Simulation summary

HSE06 predicts that intermetallic Hf2Pd (I4/mmm) has a formation energy of -0.58 eV per atom.